{"formula": "tetragonal RbCuF4", "sg": "#140", "case": "spin-restricted", "xc": "r2SCAN+U", "D_calc [g/cc]": 3.64}
{"formula": "monoclinic HeMn2F6", "sg": "#5", "xc": "r2SCAN+U", "D_calc [g/cc]": 3.30, "total DOS at the Fermi energy [per eV per atom]": 0.012}
{"formula": "rhombohedral NaCrBr3", "sg": "#161", "xc": "r2SCAN+rVV10", "D_calc [g/cc]": 4.05, "cohesive energy per atom [eV atom⁻¹]": 3.13, "total DOS at the Fermi energy [per eV per atom]": 0.15}
{"formula": "tetragonal La2CoAl2O7", "sg": "#113", "xc": "r2SCAN+U", "D_calc [g/cc]": 5.00, "formation energy ΔEcp relative to the most competing phases [meV atom⁻¹]": 87}
{"formula": "monoclinic K2HfTe3", "sg": "#12", "xc": "DFT-PBE", "D_calc [g/cc]": 4.91, "formation energy ΔEcp relative to the most competing phases [meV atom⁻¹]": 11, "cohesive energy per atom [eV atom⁻¹]": 3.55}
{"formula": "orthorhombic LiDyO2", "sg": "#62", "xc": "DFT-HSE06", "D_calc [g/cc]": 6.78, "formation energy ΔEcp relative to the most competing phases [meV atom⁻¹]": -8}
{"formula": "trigonal SrAs2O6", "sg": "#162", "xc": "r2SCAN+rVV10", "D_calc [g/cc]": 4.99, "formation energy ΔEcp relative to the most competing phases [meV atom⁻¹]": -97, "cohesive energy per atom [eV atom⁻¹]": 4.79}
{"formula": "tetragonal YRe4B4", "sg": "#86", "xc": "DFT-r2SCAN", "D_calc [g/cc]": 12.63, "formation energy ΔEcp relative to the most competing phases [meV atom⁻¹]": 37, "cohesive energy per atom [eV atom⁻¹]": 6.98, "total DOS at the Fermi energy [per eV per atom]": 0.39}
{"formula": "monoclinic ZrIrH7", "sg": "#12", "xc": "DFT-r2SCAN", "D_calc [g/cc]": 5.52, "formation energy ΔEcp relative to the most competing phases [meV atom⁻¹]": -16, "cohesive energy per atom [eV atom⁻¹]": 3.53}
{"formula": "orthorhombic Mg2Al2Te2S3", "sg": "#44", "xc": "r2SCAN+rVV10", "D_calc [g/cc]": 3.22, "formation energy ΔEcp relative to the most competing phases [meV atom⁻¹]": 89, "cohesive energy per atom [eV atom⁻¹]": 3.91}
{"formula": "tetragonal RhPd2H5", "sg": "#119", "xc": "DFT-r2SCAN", "D_calc [g/cc]": 8.77, "formation energy ΔEcp relative to the most competing phases [meV atom⁻¹]": 21, "cohesive energy per atom [eV atom⁻¹]": 3.21, "total DOS at the Fermi energy [per eV per atom]": 0.20}
{"formula": "trigonal Li2CeN2", "sg": "#164", "xc": "DFT-PBE", "D_calc [g/cc]": 4.96, "formation energy ΔEcp relative to the most competing phases [meV atom⁻¹]": -136, "cohesive energy per atom [eV atom⁻¹]": 4.60}